Simulation summary

1. BiPt2Y2 [P4/mbm, #127], Hf_Y center, 1 out of 12: DFT (PBEsol) (remark: doubtful) density of electronic states g(E) within roughly 0.4 eV on either side of the Fermi level 0.421 states/eV per atom
2. Co4Ni3Pt [Pmm2, #25]: DFT (PBEsol) density of electronic states g(E) within roughly 0.4 eV on either side of the Fermi level 1.171 states/eV per atom, spin polarization near EF -62.65 %, max. atomic spin moment ms 1.774 μB